Co5K3O10 [C222_1] | r2SCAN+U+rVV10 | largest atomic moment: 1.05 μB | magnetisation: 0.00 T | lead of parallel spins over the best other order: -11 meV per magnetic atom
Y5Si3N9 [Cmce] | DFT-r2SCAN | density: 5.06 g/cm³ | energy above competing phases: 75 meV/atom | cohesive energy: 6.20 eV/atom